First-principles data

We ran transition-state theory on rev-vdW-DF2//r2SCAN+rVV10 on isopropoxodimethylaluminium adsorbed on a full inhibitor layer of (dimethylamino)trimethylsilane (bound by SiMe3(NMe2) + H* → SiC3H9* + C2H7N; 2.7 per nm²), less one molecule per cell, on OH-terminated amorphous Al2O3 (7.2 OH nm⁻²) (surface cell area 1.11 nm², p = 10 Pa) (remark: not checked against measurements; one patch of a glass that a learned potential made; the slab has a lower form; with estimated vibrations) and found that its log10 of the equilibrium fractional coverage by the intact molecule at 250 °C, ignoring reactions is 0.0.
When tetrakis(tert-butoxo)hafnium adsorbed on a full inhibitor layer of acetic acid (bound by AcOH + OH* → C2H3O2* + H2O; 6.7 per nm²) on amorphous HfO2 with 6.7 OH per nm² (1.19 nm² cell, gas at 10 Pa) is calculated with transition-state theory on ωB97M-V//r2SCAN+rVV10 (remark: not checked against measurements; crowded by its periodic images; one patch of a glass that a learned potential made; with estimated vibrations), the log10 of the equilibrium fractional coverage by the intact molecule at 250 °C, ignoring reactions is -7.1.
When (ethylcyclopentadienyl)(pyrrolyl)ruthenium adsorbed on clean tungsten (110) surface (surface cell area 1.13 nm², p = 10 Pa) is calculated with transition-state theory on r2SCAN+rVV10 (remark: crowded by its periodic images; the adsorbed molecule has a nearly broken bond), the log10 of the equilibrium fractional coverage by the intact molecule at 250 °C, ignoring reactions is 0.0.
We ran transition-state theory on optB88-vdW//r2SCAN+rVV10 on MoOCl4 adsorbed on a full inhibitor layer of butanal (bound by butanal → C4H7O* + ½ H2; 5.6 per nm²), less one molecule per cell, on pristine TiN(100) (surface cell area 1.78 nm², p = 10 Pa) (remark: not checked against measurements; its electronic state is in doubt; the adsorbed precursor is ionized, so this holds only at about one per cell; with estimated vibrations) and found that its log10 of the equilibrium fractional coverage by the intact molecule at 400 °C, ignoring reactions is -1.1.
We ran transition-state theory on rev-vdW-DF2//r2SCAN+rVV10 on tricarbonyl(2,3-dimethylbutadiene)ruthenium adsorbed on a full inhibitor layer of acetylacetone (enol) (bound by Hacac + NH2* → C5H7O2* + NH3; 3.4 per nm²) on amorphous Si3N4 with 4.3 NH2 and 4.3 NH per nm² (1.16 nm² cell, gas at 10 Pa) (remark: not checked against measurements; one patch of a glass that a learned potential made; the slab has a lower form; with estimated vibrations) and found that its log10 of the equilibrium fractional coverage by the intact molecule at 250 °C, ignoring reactions is -10.3.
We ran transition-state theory on rev-vdW-DF2//r2SCAN+rVV10 on bis(tert-butylimido)bis(dimethylamido)molybdenum adsorbed on bare Cu(111) (1.48 nm² cell, gas at 10 Pa) (remark: this method missed its lab check on desorption) and found that its log10 of the equilibrium fractional coverage by the intact molecule at 250 °C, ignoring reactions is -7.2.
When tetrakis(ethylmethylamido)hafnium adsorbed on amorphous Ta2O5 with 4.7 OH per nm² (1.27 nm² cell, gas at 10 Pa) is calculated with transition-state theory on optB88-vdW//r2SCAN+rVV10 (remark: not checked against measurements; crowded by its periodic images; one patch of a glass that a learned potential made; the slab has a lower form), the log10 of the equilibrium fractional coverage by the intact molecule at 250 °C, ignoring reactions is 0.0.
We ran transition-state theory on optB88-vdW//r2SCAN+rVV10 on MoO2Cl2 adsorbed on a full inhibitor layer of acetylacetone (enol) (bound by Hacac → C5H7O2* + ½ H2; 3.3 per nm²), less one molecule per cell, on clean molybdenum (110) surface (surface cell area 1.54 nm², p = 10 Pa) (remark: not checked against measurements; its electronic state is in doubt; with estimated vibrations) and found that its log10 of the equilibrium fractional coverage by the intact molecule at 400 °C, ignoring reactions is 0.0.
When bis(ethylcyclopentadienyl)ruthenium adsorbed on a full inhibitor layer of ethanol (bound by EtOH → C2H5O* + ½ H2; 5.7 per nm²), less one molecule per cell, on clean ruthenium (0001) surface (surface cell area 1.57 nm², p = 10 Pa) is calculated with transition-state theory on rev-vdW-DF2//r2SCAN+rVV10 (remark: not checked against measurements; with estimated vibrations), the log10 of the equilibrium fractional coverage by the intact molecule at 250 °C, ignoring reactions is -9.4.
When pyridine adsorbed on amorphous-like RuO2 layer on Ru(0001) with 3.8 surface OH per nm² (modelling Ru's native oxide) (surface cell area 1.57 nm², p = 10 Pa) is calculated with transition-state theory on optB88-vdW//r2SCAN+rVV10 (remark: not checked against measurements; includes a rearrangement of the surface; its electronic state is in doubt; one patch of a glass that a learned potential made), the log10 of the equilibrium fractional coverage by the intact molecule at 250 °C, ignoring reactions is -0.2.
When AlCl3 adsorbed on methylated amorphous SiO2 (a model of SiOCH), with 2.8 Si-CH3 and 1.4 OH per nm² (1.45 nm² cell, gas at 10 Pa) is calculated with transition-state theory on ωB97M-V//r2SCAN+rVV10 (remark: not checked against measurements; one patch of a glass that a learned potential made; the slab may have a lower form), the log10 of the equilibrium fractional coverage by the intact molecule at 250 °C, ignoring reactions is -0.2.
We ran transition-state theory on HSE06-D3(BJ)//r2SCAN+rVV10 on bis(ethylcyclopentadienyl)ruthenium adsorbed on OH-terminated amorphous TiO2 (4.1 OH nm⁻²) (surface cell area 1.46 nm², p = 10 Pa) (remark: not checked against measurements; one patch of a glass that a learned potential made) and found that its log10 of the equilibrium fractional coverage by the intact molecule at 250 °C, ignoring reactions is -0.5.
When tetrakis(dimethylamido)hafnium adsorbed on a full inhibitor layer of 3-hexyne (bound by hexyne + H* → C6H11*; 2.8 per nm²) on OH-covered Cu2O(100) (5.6 bridging OH per nm²), a model for native Cu oxide (surface cell area 1.43 nm², p = 10 Pa) is calculated with transition-state theory on optB88-vdW//r2SCAN+rVV10 (remark: not checked against measurements; with estimated vibrations), the log10 of the equilibrium fractional coverage by the intact molecule at 250 °C, ignoring reactions is -8.6.
We ran transition-state theory on ωB97M-V//r2SCAN+rVV10 on aniline adsorbed on hydroxylated (0001) surface of wurtzite ZnO with 5.6 bridging OH groups per nm² (surface cell area 1.08 nm², p = 10 Pa) (remark: not checked against measurements; includes a rearrangement of the surface; the polar slab has an unscreened field) and found that its log10 of the equilibrium fractional coverage by the intact molecule at 250 °C, ignoring reactions is 0.0.
When MoO2Cl2 adsorbed on a full inhibitor layer of 3-hexyne (bound by hexyne → C6H9* + ½ H2; 3.0 per nm²) on clean platinum (111) surface (surface cell area 1.67 nm², p = 10 Pa) is calculated with transition-state theory on rev-vdW-DF2//r2SCAN+rVV10 (remark: not checked against measurements; with estimated vibrations), the log10 of the equilibrium fractional coverage by the intact molecule at 400 °C, ignoring reactions is -8.6.